DFT results

Crystal; Space group; Functional; Remark; Energy of mixing from KCuC2 and KCuSi2 in the P4/mmm structure [meV/atom]
KCuSiC; P4mm; MS2; doubtful: it includes the strain energy of another functional's geometry; 241.4